Within RPBE + a wind-force scattering model, the vacancy-mediated jump of one Si solute atom into an adjacent vacant Ru site in ruthenium (Ru) (P6_3/mmc) (2.64 Å jump with fractional vector 0.33, 0.67, 0.5) (remark: the same calculation in r2SCAN missed its lab check; its sign is often wrong in transition metals) is found to have a wind effective charge–resistivity product K for current along the hop direction (negative if the atom is pushed with the electrons) of 95 μΩ-cm.